DFT results

Within hybrid DFT (HSE06), MgTi$_{2}$Nb (P4/mmm) is found to have an average DOS within approximately ±0.2 eV of the Fermi level of 0.902 states/eV per atom and a mean Fermi velocity ⟨v$_{F}$⟩ of 3.258 10⁵ m/s. Within MS0, a neutral Ga-on-In antisite in InGa$_{2}$As$_{3}$ (Pmm2) (24-atom cell, μ$_{i}$ = μ$_{i}$(pure element)) (remark: doubtful: it includes the strain energy of another functional's geometry) is found to have a formation energy of -0.25 eV. An Au-on-Cd substitution in Cd$_{2}$SnSe$_{4}$ (I$\bar{4}$2m) (1 in every 10 substituted) was studied in MS1, where its net spin magnetic moment per cell equals 0.999 μ_B and its largest atomic spin magnetic moment equals 0.222 μ_B. Within r²SCAN+D3(BJ), Cd substituting for Bi in Bi4Si3O12 (I-43d) (1 in 8) is found to have a substitution energy E$_{sub}$ of 2.38 eV. The (110) surface of In2AsBi (I-42d) (9.2 Å film) was studied in DFT (r2SCAN), where its theoretical band gap E$_{g}$ equals 0.75 eV. Cs4H3Br (Pmmm) was studied in MS2, where its theoretical band gap E$_{g}$ equals 3.08 eV. Within SevenNet-0 (machine-learned potential), Bi substituting for Sb in Sc2SbSe (P-6m2) (1 in 12) is found to have a substitution energy E$_{sub}$ of 0.47 eV. V2CGe (R3m) was studied in DFT (PBEsol), where its average DOS within approximately ±0.2 eV of the Fermi level equals 0.658 states/eV per atom, its mean Fermi velocity ⟨v$_{F}$⟩ equals 3.182 10⁵ m/s, its arithmetic mean of the Voigt and Reuss shear moduli equals 116.9 GPa, its Young's modulus E in the Hill approximation equals 294.1 GPa, its C$_{11}$ equals 332.0 GPa and its C$_{12}$ equals 123.4 GPa.